Relaxed structures from a DFT study of these cases:
- an O vacancy with 2 N in place of 2 O beside it near the interface of orthorhombic Hf0.5Zr0.5O2(100) on amorphous SiO2
- an O vacancy near the interface of orthorhombic Hf0.5Zr0.5O2(100) on amorphous SiO2

They can include metastable forms and reference structures, such as a clean host or a free molecule. Learned potentials proposed many of the starting structures, and made any amorphous part.

A periodic cell (Hf25N2O171Si37Zr25), relaxed in r2SCAN:
260
Lattice="11.3069 0 0 0.0483 11.343 0 0 0 25.8547" pbc="T T T"
O 9.706 7.981 0.024
O 11.212 10.254 0.035
O 6.742 1.063 0.162
O 2.916 5.998 0.156
O 4.985 7.622 0.206
O 7.288 8.829 0.236
O 9.314 1.891 0.315
O 0.374 6.779 0.336
O 4.873 4.09 0.412
O 2.471 10.898 0.377
Zr 2.43 1.83 0.961
Zr 9.133 4.124 0.974
Hf 1.129 4.978 0.979
Hf 3.574 9.251 1.014
Zr 11.299 8.599 1.21
Zr 4.659 5.82 1.301
Zr 6.833 10.679 1.27
Hf 10.47 0.594 1.446
Hf 5.916 2.767 1.379
Hf 8.234 7.389 1.4
O 8.801 10.725 1.74
O 4.255 1.581 1.796
O 10.934 3.686 1.857
O 6.617 6.166 1.853
O 1.88 8.437 1.864
O 5.31 10.073 2.397
O 0.935 1.07 2.487
O 7.693 3.304 2.458
O 2.03 3.378 2.46
O 3.171 5.56 2.628
O 8.905 5.593 2.597
O 4.178 7.88 2.632
O 9.906 7.913 2.573
O 6.491 1.001 2.744
O 11.035 10.222 2.697
O 0.695 6.124 2.947
O 5.281 4.03 3.005
O 7.477 8.667 2.958
O 9.789 1.596 3.127
O 3.006 10.716 3.077
Zr 4.596 0.494 3.632
Zr 0.257 2.827 3.636
Zr 2.429 7.322 3.611
Zr 7.065 5.096 3.658
Zr 9.268 9.68 3.733
Hf 7.946 1.788 4.03
Hf 3.412 4.063 4.01
Hf 10.303 6.288 4.028
Hf 5.644 8.579 3.953
Hf 1.25 10.866 4.006
O 3.484 1.969 4.482
O 10.331 4.216 4.545
O 5.815 6.515 4.451
O 1.221 8.768 4.486
O 8.076 11.073 4.532
O 5.058 10.314 5.045
O 0.494 1.265 5.093
O 7.29 3.531 5.07
O 2.742 5.794 5.093
O 9.561 8.071 5.067
O 1.662 3.538 5.236
O 8.465 5.803 5.233
O 3.929 8.066 5.239
O 6.163 1.269 5.322
O 10.702 10.365 5.288
O 4.678 4.233 5.699
O 0.168 6.498 5.734
O 6.955 8.778 5.676
O 9.157 1.975 5.785
O 2.445 11.056 5.754
Zr 2.291 1.783 6.305
Zr 9.098 4.054 6.31
Zr 4.571 6.328 6.261
Zr 0.07 8.608 6.286
Zr 6.842 10.858 6.294
Hf 5.835 2.857 6.645
Hf 8.115 7.397 6.601
Hf 3.629 9.646 6.623
Hf 10.359 0.598 6.658
Hf 1.351 5.115 6.654
O 6.429 6.197 7.091
O 1.927 8.491 7.097
O 4.119 1.705 7.196
O 10.927 3.954 7.232
O 8.678 10.782 7.179
O 3.134 5.623 7.63
O 0.824 1.107 7.721
O 7.606 3.394 7.712
O 9.891 7.906 7.659
O 5.391 10.188 7.682
O 11.042 10.181 7.847
O 6.489 1.101 7.937
O 1.997 3.36 7.907
O 8.785 5.636 7.876
O 4.284 7.943 7.853
O 7.502 8.497 8.341
O 5.239 3.935 8.397
O 0.744 6.215 8.371
O 3.026 10.761 8.393
O 9.755 1.725 8.461
Zr 6.906 5.235 8.93
Zr 2.522 7.391 8.876
Zr 9.223 9.654 8.891
Zr 4.714 0.577 8.953
Zr 0.207 2.852 8.97
Hf 10.205 6.349 9.223
Hf 1.182 10.817 9.239
Hf 7.851 1.919 9.274
Hf 3.428 4.051 9.315
Hf 5.676 8.653 9.319
O 1.226 8.734 9.646
O 5.654 6.588 9.686
O 8.248 11.224 9.91
O 3.558 1.936 10.004
O 10.406 4.321 10.021
O 2.82 5.815 10.135
O 9.627 8.067 10.255
O 5.089 10.417 10.308
O 0.491 1.232 10.361
O 7.221 3.703 10.39
O 8.397 5.95 10.429
O 10.716 10.287 10.385
O 1.65 3.494 10.526
O 6.141 1.438 10.59
O 3.894 8.188 10.584
O 7.04 8.926 10.935
O 8.955 2.164 11.037
O 4.651 4.303 11.043
O 11.328 6.46 11.124
O 2.209 10.813 11.094
Zr 0.223 8.489 11.438
Hf 9.81 0.43 11.451
Zr 2.267 1.526 11.524
Zr 8.903 4.208 11.526
Zr 4.33 6.361 11.503
Zr 6.704 10.96 11.667
Hf 8.255 7.624 11.874
Hf 0.847 4.794 11.965
Hf 5.815 3.005 12.096
O 6.379 6.452 12.113
Hf 3.444 9.61 12.334
O 1.884 8.377 12.375
O 10.566 3.372 12.585
O 8.4 11.099 12.56
O 2.638 5.716 12.687
O 10.014 9.117 12.734
O 3.526 0.559 12.889
O 8.812 5.853 12.992
O 6.054 1.244 13.123
N 1.588 2.754 13.168
O 7.377 3.862 13.2
O 5.371 10.259 13.182
N 10.86 0.495 13.27
O 4.557 7.627 13.261
O 4.24 3.175 13.384
Si 11.287 2.193 13.564
Si 6.098 7.232 13.563
O 7.334 8.252 13.578
Si 4.862 0.369 13.829
O 0.472 5.577 13.784
Si 10.418 10.201 13.976
Si 7.818 5.186 14.136
Si 2.855 3.25 14.249
Si 1.974 5.958 14.226
O 3.015 9.749 14.293
O 0.423 9.421 14.522
O 6.474 6.006 14.598
O 2.665 4.7 14.989
O 2.1 7.339 15.032
O 10.921 2.576 15.065
Si 1.877 8.959 15.086
O 9.301 10.006 15.166
O 4.811 0.65 15.427
O 2.802 2.207 15.496
O 8.721 5.017 15.452
O 0.442 0.305 16.18
O 9.533 7.484 16.19
Si 4.109 1.825 16.345
Si 11.048 1.73 16.422
O 5.042 3.171 16.437
Si 9.262 9.076 16.521
Si 9.445 5.91 16.612
O 1.792 9.402 16.664
O 9.531 1.448 16.915
O 10.824 5.142 17.009
Si 0.643 10.395 17.215
O 7.487 3.12 17.25
O 7.828 9.207 17.349
O 10.521 9.618 17.416
O 0.513 2.696 17.462
Si 6.017 3.658 17.637
O 3.72 1.415 17.872
Si 8.651 2.285 17.974
O 6.101 5.25 17.969
O 8.634 5.804 17.99
Si 11.052 3.964 18.121
O 1.068 11.117 18.604
O 9.659 3.333 18.707
Si 7.086 9.005 18.819
O 7.927 1.209 18.927
Si 7.309 5.909 18.87
O 5.511 2.914 18.978
O 7.226 7.462 19.24
O 5.474 9.201 19.159
Si 4.275 1.934 19.32
O 0.655 4.5 19.311
O 1.346 7.029 19.747
O 7.854 10.022 19.816
O 10.051 0.058 19.877
Si 8.462 0.136 20.005
Si 0.319 10.964 20.026
O 4.815 0.666 20.143
O 7.428 5.095 20.257
O 3.277 2.705 20.364
Si 1.192 5.544 20.378
O 3.079 8.92 20.433
O 0.431 9.403 20.362
Si 4.704 8.918 20.588
Si 1.581 8.334 20.682
O 2.642 5.143 20.937
O 0.928 0.52 21.179
O 5.083 4.361 21.204
O 5.157 7.535 21.315
O 8.087 0.73 21.44
Si 3.565 3.93 21.425
Si 6.615 4.634 21.574
Si 4.73 0.264 21.713
O 0.195 5.602 21.658
O 5.124 10.039 21.69
O 7.313 3.272 22.089
O 1.24 7.936 22.22
O 3.272 0.494 22.317
Si 7.293 1.697 22.428
Si 1.701 0.696 22.57
O 5.774 1.157 22.568
O 6.555 5.811 22.698
Si 5.488 7.034 22.826
Si 0.516 6.627 22.873
O 3.38 3.677 23.025
O 1.392 2.159 23.192
O 4.135 6.637 23.616
O 10.458 6.789 23.715
O 6.193 8.21 23.718
O 1.281 10.936 23.679
O 8.118 1.52 23.808
O 1.653 6.122 23.89
Si 2.527 2.867 24.148
Si 2.878 6.9 24.639
O 3.322 1.734 24.971
O 2.711 8.438 25.123
Si 5.911 8.657 25.227
Si 7.934 1.931 25.321
Si 10.225 6.439 25.294
Si 1.163 11.091 25.267
O 1.897 3.583 25.519
O 10.713 4.794 25.556
O 5.232 10.081 25.616
O 7.435 3.424 25.697
O 0.606 1.211 25.805
O 8.666 5.894 25.823

A periodic cell (Hf25N2O171Si37Zr25), relaxed in r2SCAN:
260
Lattice="11.3069 0 0 0.0483 11.343 0 0 0 25.8547" pbc="T T T"
O 9.685 8 -0.002
O 11.179 10.289 0.039
O 6.727 1.082 0.156
O 2.871 6.02 0.153
O 4.943 7.67 0.234
O 9.303 1.891 0.282
O 0.344 6.793 0.308
O 7.263 8.859 0.259
O 4.874 4.13 0.405
O 2.44 10.933 0.379
Zr 9.109 4.135 0.949
Hf 1.092 4.987 0.944
Zr 2.42 1.861 0.96
Hf 3.552 9.31 1.054
Zr 11.291 8.62 1.188
Zr 4.64 5.854 1.295
Zr 6.83 10.713 1.278
Hf 10.463 0.629 1.446
Hf 5.913 2.793 1.361
Hf 8.229 7.414 1.399
O 8.797 10.759 1.744
O 4.25 1.615 1.785
O 10.914 3.705 1.834
O 6.594 6.209 1.853
O 1.86 8.457 1.877
O 7.689 3.339 2.432
O 2.028 3.436 2.439
O 5.314 10.11 2.409
O 0.933 1.117 2.484
O 8.894 5.63 2.589
O 9.909 7.947 2.559
O 6.484 1.047 2.743
O 3.205 5.611 2.669
O 4.158 7.942 2.664
O 11.042 10.254 2.687
O 0.697 6.149 2.941
O 5.287 4.048 3.007
O 7.481 8.691 2.966
O 3.004 10.752 3.047
O 9.787 1.636 3.122
Zr 4.596 0.535 3.628
Zr 0.262 2.882 3.628
Zr 2.42 7.356 3.626
Zr 7.056 5.14 3.654
Zr 9.268 9.722 3.725
Hf 7.95 1.834 4.027
Hf 3.428 4.108 4.028
Hf 10.304 6.325 4.023
Hf 5.647 8.617 3.968
Hf 1.252 10.915 3.998
O 3.484 2.014 4.472
O 10.321 4.261 4.521
O 5.818 6.553 4.47
O 1.242 8.825 4.501
O 8.075 11.12 4.517
O 5.056 10.364 5.037
O 0.504 1.321 5.083
O 7.297 3.581 5.068
O 2.753 5.845 5.136
O 9.572 8.119 5.064
O 1.67 3.595 5.227
O 8.464 5.856 5.233
O 6.169 1.322 5.326
O 3.947 8.11 5.275
O 10.704 10.422 5.266
O 4.686 4.28 5.723
O 0.174 6.542 5.732
O 6.96 8.833 5.679
O 2.454 11.111 5.742
O 9.159 2.031 5.78
Zr 2.306 1.844 6.303
Zr 9.107 4.114 6.312
Zr 4.572 6.379 6.296
Zr 0.076 8.67 6.28
Zr 6.843 10.915 6.292
Hf 10.376 0.656 6.637
Hf 8.122 7.453 6.604
Hf 3.635 9.706 6.63
Hf 5.876 2.905 6.659
Hf 1.369 5.173 6.674
O 6.427 6.264 7.124
O 1.93 8.537 7.12
O 4.14 1.773 7.195
O 10.952 3.993 7.18
O 8.687 10.851 7.156
O 0.829 1.18 7.712
O 7.638 3.465 7.732
O 3.157 5.682 7.712
O 9.892 7.993 7.659
O 5.391 10.264 7.657
O 11.075 10.251 7.807
O 2.016 3.418 7.892
O 8.794 5.729 7.871
O 4.262 8.015 7.903
O 6.533 1.182 7.96
O 7.495 8.572 8.344
O 5.272 3.974 8.423
O 0.753 6.292 8.383
O 3.033 10.842 8.381
O 9.764 1.763 8.464
Zr 0.173 2.916 8.949
Zr 6.954 5.278 8.941
Zr 2.479 7.507 8.918
Zr 9.224 9.756 8.862
Zr 4.741 0.655 8.952
Hf 10.206 6.49 9.24
Hf 1.205 10.925 9.23
Hf 3.466 4.097 9.296
Hf 5.687 8.698 9.33
Hf 7.907 1.963 9.355
O 5.649 6.609 9.732
O 1.213 8.857 9.662
O 10.348 4.408 9.855
O 3.521 1.988 10.014
O 8.243 11.292 9.955
O 2.738 5.856 10.248
O 5.124 10.476 10.238
O 9.59 8.216 10.267
O 10.667 10.447 10.27
O 0.522 1.321 10.4
O 1.627 3.585 10.442
O 7.286 3.756 10.405
O 8.413 6.027 10.439
O 6.156 1.491 10.592
O 3.887 8.236 10.646
O 6.959 8.92 10.988
O 4.607 4.315 11.086
O 11.317 6.604 11.09
O 2.245 10.915 11.112
O 9.083 2.254 11.197
Zr 9.038 4.319 11.526
Zr 4.412 6.436 11.542
Zr 0.106 8.844 11.508
Hf 9.851 0.383 11.608
Zr 2.236 1.673 11.558
Hf 1.238 5.171 11.616
Zr 6.667 10.952 11.671
Hf 8.239 7.616 11.92
Hf 5.957 3.055 12.08
O 6.368 6.346 12.201
O 1.785 8.395 12.345
Hf 3.282 9.65 12.394
O 10.881 4.019 12.462
O 8.368 11 12.561
O 2.643 5.986 12.83
O 9.864 8.381 12.91
N 11.024 10.648 12.899
O 3.46 0.802 12.987
O 8.817 5.849 13.039
O 6.075 1.242 13.091
N 1.927 3.259 13.136
O 7.523 3.81 13.232
O 5.21 10.324 13.154
O 4.574 7.587 13.351
O 4.632 3.33 13.543
O 7.265 8.236 13.615
Si 6.103 7.159 13.653
Si 4.831 0.461 13.816
Si 0.435 3.719 13.812
Si 10.327 9.569 14.002
Si 7.872 5.137 14.183
Si 3.221 3.44 14.279
O 0.697 5.278 14.329
O 2.758 9.792 14.323
Si 2.206 5.991 14.439
O 11.024 2.597 14.678
O 6.534 5.947 14.683
O 0.226 8.851 14.83
O 3.159 4.871 15.078
O 9.159 9.749 15.134
Si 1.785 8.915 15.247
O 2.247 7.342 15.266
O 4.82 0.673 15.433
O 2.919 2.349 15.455
O 8.797 4.965 15.497
O 0.362 0.306 15.97
Si 11.075 1.796 16.089
Si 4.139 1.84 16.375
O 9.466 7.413 16.41
O 9.527 1.649 16.522
O 5.11 3.142 16.559
Si 9.164 9.014 16.587
Si 9.43 5.832 16.735
O 1.705 9.527 16.772
O 0.573 2.736 17.141
O 10.851 5.13 17.091
Si 0.488 10.526 17.164
O 7.538 3.089 17.376
O 7.735 9.179 17.397
O 10.38 9.736 17.409
Si 8.77 2.184 17.838
Si 6.068 3.573 17.786
O 3.682 1.415 17.882
Si 11.15 3.855 18.065
O 8.636 5.599 18.106
O 6.101 5.151 18.183
O 0.705 0.07 18.504
O 8.226 0.916 18.658
O 9.826 3.108 18.664
Si 7.063 8.936 18.876
Si 7.345 5.829 19.014
O 5.59 2.722 19.077
O 5.453 9.072 19.186
O 0.759 4.314 19.293
O 7.31 7.403 19.286
Si 4.261 1.846 19.355
O 1.312 6.897 19.672
O 7.782 9.973 19.888
Si 8.473 0.055 19.996
O 0.62 9.387 20
Si 0.317 10.957 19.993
O 4.687 0.519 20.148
O 10.073 11.18 20.261
O 3.314 2.67 20.403
O 7.498 5.092 20.44
Si 1.199 5.429 20.351
O 3.107 8.721 20.454
Si 1.567 8.236 20.555
Si 4.713 8.8 20.624
O 2.659 5.112 20.936
O 1.043 0.437 21.13
O 7.937 0.918 21.228
O 5.106 4.376 21.21
Si 3.596 3.917 21.437
O 5.23 7.447 21.357
O 0.2 5.516 21.633
Si 4.697 0.163 21.733
Si 6.607 4.636 21.706
O 5.101 9.941 21.716
O 1.032 7.955 22.066
O 7.242 3.276 22.28
O 3.279 0.4 22.413
Si 7.235 1.679 22.428
Si 1.709 0.656 22.569
O 5.739 1.086 22.556
Si 0.45 6.622 22.804
O 6.518 5.777 22.857
Si 5.483 7.026 22.903
O 3.399 3.68 23.036
O 1.415 2.141 23.149
O 4.101 6.688 23.656
O 10.401 6.761 23.67
O 1.215 10.938 23.681
O 8.092 1.399 23.781
O 1.62 6.228 23.834
O 6.185 8.227 23.759
Si 2.522 2.863 24.133
Si 2.827 6.956 24.655
O 3.316 1.748 24.977
O 2.662 8.486 25.154
Si 7.927 1.914 25.28
Si 10.193 6.454 25.265
Si 5.883 8.693 25.258
Si 1.132 11.119 25.269
O 1.873 3.602 25.482
O 10.686 4.805 25.524
O 7.437 3.418 25.639
O 5.207 10.12 25.634
O 0.591 1.245 25.799
O 8.642 5.912 25.818

A periodic cell (Hf25N2O171Si37Zr25), relaxed in r2SCAN:
260
Lattice="11.3069 0 0 0.0483 11.343 0 0 0 25.8547" pbc="T T T"
O 9.698 7.981 0.011
O 11.21 10.258 0.032
O 6.751 1.052 0.146
O 2.884 5.996 0.161
O 4.95 7.64 0.225
O 7.271 8.825 0.243
O 9.324 1.864 0.265
O 0.355 6.77 0.317
O 4.888 4.101 0.403
O 2.469 10.917 0.387
Zr 2.44 1.841 0.956
Zr 9.124 4.113 0.955
Hf 1.104 4.966 0.956
Hf 3.573 9.299 1.085
Zr 11.314 8.597 1.194
Zr 4.66 5.828 1.294
Zr 6.856 10.684 1.275
Hf 10.483 0.603 1.442
Hf 5.932 2.767 1.363
Hf 8.244 7.395 1.408
O 8.821 10.726 1.733
O 4.273 1.581 1.768
O 10.929 3.68 1.832
O 6.609 6.189 1.858
O 1.881 8.429 1.885
O 7.712 3.31 2.433
O 2.051 3.414 2.423
O 5.342 10.078 2.408
O 0.961 1.091 2.473
O 8.91 5.608 2.592
O 9.932 7.92 2.566
O 6.507 1.018 2.738
O 3.232 5.586 2.672
O 4.181 7.917 2.676
O 11.064 10.231 2.685
O 0.721 6.116 2.942
O 5.313 4.02 3.003
O 7.503 8.669 2.965
O 3.033 10.712 3.028
O 9.809 1.606 3.112
Zr 4.625 0.5 3.625
Zr 0.285 2.856 3.625
Zr 2.444 7.328 3.637
Zr 7.081 5.113 3.66
Zr 9.297 9.691 3.733
Hf 7.976 1.804 4.03
Hf 3.455 4.083 4.027
Hf 10.328 6.298 4.031
Hf 5.676 8.587 3.979
Hf 1.28 10.885 3.995
O 3.514 1.987 4.451
O 10.34 4.234 4.518
O 5.848 6.524 4.477
O 1.27 8.798 4.503
O 8.106 11.091 4.516
O 5.087 10.335 5.034
O 0.533 1.29 5.068
O 7.324 3.556 5.072
O 2.788 5.819 5.139
O 9.598 8.093 5.073
O 1.688 3.572 5.191
O 8.491 5.832 5.246
O 6.208 1.292 5.326
O 3.982 8.079 5.29
O 10.736 10.391 5.263
O 4.715 4.249 5.723
O 0.206 6.518 5.724
O 6.992 8.801 5.686
O 2.491 11.075 5.725
O 9.19 2.007 5.772
Zr 2.344 1.817 6.28
Zr 9.129 4.091 6.32
Zr 4.609 6.35 6.308
Zr 0.105 8.64 6.29
Zr 6.867 10.884 6.301
Hf 10.396 0.622 6.631
Hf 8.155 7.427 6.628
Hf 3.66 9.676 6.645
Hf 5.913 2.875 6.664
Hf 1.409 5.146 6.664
O 6.462 6.24 7.14
O 1.958 8.506 7.125
O 4.185 1.731 7.166
O 10.978 3.982 7.179
O 8.709 10.818 7.159
O 0.856 1.149 7.684
O 7.679 3.439 7.742
O 3.192 5.654 7.712
O 9.925 7.966 7.673
O 5.422 10.229 7.659
O 2.079 3.38 7.799
O 11.095 10.225 7.806
O 8.836 5.697 7.9
O 4.283 7.987 7.93
O 6.566 1.161 7.977
O 9.78 1.744 8.446
O 5.329 3.949 8.419
O 0.792 6.255 8.374
O 7.514 8.539 8.366
O 3.056 10.818 8.375
Zr 0.22 2.871 8.892
Zr 2.5 7.459 8.937
Zr 9.25 9.728 8.874
Zr 4.758 0.633 8.953
Zr 6.991 5.261 8.964
Hf 1.225 10.886 9.234
Hf 3.511 4.065 9.264
Hf 10.261 6.471 9.281
Hf 7.942 1.947 9.369
Hf 5.704 8.668 9.36
O 1.224 8.806 9.657
O 5.678 6.577 9.764
O 3.58 1.976 9.969
O 10.49 4.396 9.953
O 8.29 11.281 9.973
O 1.681 3.554 10.249
O 5.139 10.462 10.247
O 2.785 5.812 10.263
O 9.597 8.19 10.278
O 10.692 10.404 10.274
O 0.524 1.288 10.356
O 7.326 3.737 10.437
O 8.461 5.991 10.466
O 6.217 1.473 10.632
O 3.918 8.2 10.696
O 6.982 8.931 11.013
O 4.628 4.25 11.106
O 0.054 6.598 11.098
O 2.217 10.836 11.099
O 9.183 2.277 11.198
Zr 2.229 1.686 11.542
Hf 1.223 4.994 11.548
Zr 0.13 8.796 11.514
Hf 9.894 0.384 11.591
Zr 9.121 4.318 11.579
Zr 4.38 6.38 11.598
Zr 6.687 10.946 11.696
Hf 8.238 7.598 11.932
Hf 6.016 3.079 12.064
O 6.354 6.295 12.223
O 1.803 8.35 12.372
Hf 3.262 9.638 12.372
O 8.367 11.12 12.595
O 10.824 4.307 12.737
N 1.74 3.184 12.787
O 2.582 5.843 12.888
O 9.838 8.404 12.91
N 11.032 10.649 12.898
O 3.402 0.747 12.988
O 5.98 1.285 13.132
O 8.788 5.902 13.064
O 7.62 3.779 13.246
O 5.211 10.301 13.16
O 4.555 7.473 13.427
O 7.234 8.201 13.635
O 4.882 3.613 13.681
Si 6.103 7.093 13.681
Si 4.763 0.425 13.784
Si 0.55 3.637 13.851
Si 10.308 9.595 13.992
Si 7.918 5.117 14.192
O 2.753 9.781 14.326
Si 2.296 5.928 14.516
O 11.076 2.485 14.645
O 1.017 4.935 14.748
O 6.563 5.885 14.723
O 0.188 8.888 14.85
Si 4.073 3.789 14.998
O 9.136 9.78 15.132
O 2.153 7.331 15.238
Si 1.759 8.903 15.223
O 3.552 5.243 15.318
O 4.686 0.615 15.437
O 2.991 2.598 15.404
O 8.856 4.952 15.502
O 0.38 0.296 16.021
Si 11.046 1.767 16.079
Si 3.973 1.728 16.346
O 5.006 3.218 16.405
O 9.45 7.435 16.402
O 9.485 1.617 16.491
Si 9.151 9.036 16.575
Si 9.434 5.859 16.732
O 1.708 9.49 16.769
O 0.502 2.726 17.157
O 7.442 3.077 17.221
O 10.841 5.184 17.167
Si 0.501 10.486 17.179
O 7.715 9.196 17.386
O 10.367 9.74 17.418
Si 6.035 3.651 17.687
Si 8.688 2.195 17.76
O 3.583 1.424 17.863
Si 11.086 3.857 18.071
O 6.053 5.212 18.081
O 8.572 5.621 18.065
O 0.833 11.332 18.532
O 8.075 0.982 18.617
O 9.708 3.142 18.597
O 5.466 2.791 18.907
Si 7.016 8.966 18.852
Si 7.295 5.87 18.971
O 5.398 9.083 19.146
Si 4.199 1.883 19.33
O 0.676 4.265 19.336
O 7.262 7.433 19.281
O 1.222 6.88 19.67
Si 8.405 0.107 19.935
O 7.711 10.022 19.861
Si 0.265 10.937 19.992
O 4.731 0.595 20.106
O 0.486 9.355 20.082
O 10.018 11.252 20.093
O 3.244 2.687 20.36
O 7.409 5.075 20.365
Si 1.137 5.412 20.356
O 3.03 8.729 20.382
Si 1.498 8.218 20.554
Si 4.636 8.809 20.577
O 2.622 5.122 20.902
O 0.932 0.418 21.164
O 7.932 0.953 21.203
O 5.06 4.331 21.172
O 5.152 7.468 21.331
Si 3.539 3.921 21.422
Si 4.678 0.195 21.691
Si 6.555 4.634 21.667
O 0.174 5.487 21.663
O 5.022 9.964 21.654
O 1.054 7.912 22.085
O 3.242 0.472 22.308
O 7.209 3.289 22.25
Si 7.224 1.691 22.417
O 5.734 1.074 22.539
Si 1.672 0.657 22.564
O 6.473 5.795 22.79
Si 0.449 6.593 22.831
Si 5.439 7.045 22.875
O 3.349 3.672 23.011
O 1.369 2.136 23.15
O 4.076 6.679 23.643
O 10.399 6.75 23.684
O 6.152 8.236 23.733
O 1.268 10.914 23.684
O 8.088 1.416 23.76
O 1.615 6.195 23.859
Si 2.492 2.847 24.128
Si 2.821 6.941 24.673
O 3.303 1.725 24.942
O 2.658 8.47 25.169
Si 7.943 1.896 25.276
Si 10.2 6.435 25.28
Si 5.882 8.672 25.253
Si 1.165 11.091 25.273
O 1.874 3.584 25.482
O 10.695 4.787 25.528
O 7.451 3.397 25.643
O 5.214 10.098 25.64
O 0.612 1.217 25.792
O 8.65 5.891 25.824
